Simulation summary

| compound | space group | case | theory | adsorption energy of NH₃ at a cation site [eV] |
|---|---|---|---|---|
| HfVO₄(010) slab | C2/m, no. 12 | on: cation | DFT (r2SCAN) | -1.22 |